Calculated properties

formula	symmetry	system	theory	result
ZnFe8	I4/mmm, No. 139	-	r²SCAN	cell length a 8.535 Å; c-axis lattice parameter 2.939 Å; density ρ 7.945 g cm⁻³; mean distance to the closest neighbouring atom 2.470 Å
CdUO4	Cmmm, No. 65	under uniaxial strain of +2.4% in the [001] direction	HSE	calculated VBM–CBM gap 3.7 eV
Pt5PdB2	Immm, No. 71	-	r²SCAN	ΔHf -0.2 eV per atom
C8H12	C2/c, No. 15	under an applied pressure of 2 GPa	HISS	calculated VBM–CBM gap 8.0 eV
GaAlCo2Ta8	P422, No. 89	-1% biaxial strain parallel to (001)	HISS	V/N 16 Å3/atom
GdAu2Si2	P4/nmm	-	PBEsol+SOC	calculated VBM–CBM gap 0.0 eV
Zn2BeMgO4	I-42m, No. 121	-	rMS-RPBEl	calculated smallest direct gap 2.315 eV
LaTiNi2Ge2	P-3m1	+2% biaxial strain in the (0001) plane	r²SCAN	V/N 18 Å3/atom
Fe3W2As	P63/mmc, No. 194	cell parameters taken from W2Fe3P	r²SCAN	magnetization M 1.2 μB/atom
MnMgSe2	P-4m2, No. 115	+2% biaxial strain parallel to (001)	GGA-PBEsol	cell length a 4.249 Å; c-axis lattice parameter 5.645 Å; density ρ 3.865 g cm⁻³; mean distance to the closest neighbouring atom 2.537 Å; min. Mn–1NN distance 2.523 Å; distance from Mn to its farthest first-shell neighbor 2.523 Å
RbCoSe2	C2/c	-	SevenNet-0 (machine-learned potential)	ΔHf -0.6 eV per atom
Ga4N3P	R3m	-	r²SCAN	ΔHf -0.4 eV per atom